Calculated properties

1. non-crystalline HfO₂ carrying 6.7 OH per nm² of surface, surface O atom (bonded to H and Hf, and to Si of the adsorbate; donating an H bond to Cl; 0.1 Å below the adsorbate-free surface's top heavy atom; one of 2 alike) beside intact adsorbed Si2Cl6, coverage 0.84 per nm²: r2SCAN+rVV10 (remark: one small patch, and a learned potential made the glass; at best metastable, as a reacted form is lower) bond length O-H 0.98 Å, bond length O-Hf 2.18 Å, bond length O-Si (to the adsorbate) 1.81 Å, hydrogen-bond length from H to its acceptor (donated to Cl) 2.18 Å